Simulation summary

α-cristobalite SiO2(101) slab terminated with OCH3 at 4.9 groups/nm², reaction aniline → NHPh* + H* (by N-H scission, opening one of the surface's Si-O bonds), 1.63 nm² periodic slab, gas held at 10 Pa by transition-state theory on rev-vdW-DF2//r²SCAN+rVV10 (remark: this method missed its lab check on sticking probabilities; the product can fall back, so it assumes a further step that takes 1 s; with estimated vibrations) → log10(net TOF / s⁻¹) at 150 °C, without competing reactions -26.7, log10(net TOF / s⁻¹) at 250 °C, without competing reactions -24.5, log10(net TOF / s⁻¹) at 350 °C, without competing reactions -23.0, log10(net TOF / s⁻¹) at 450 °C, without competing reactions -22.0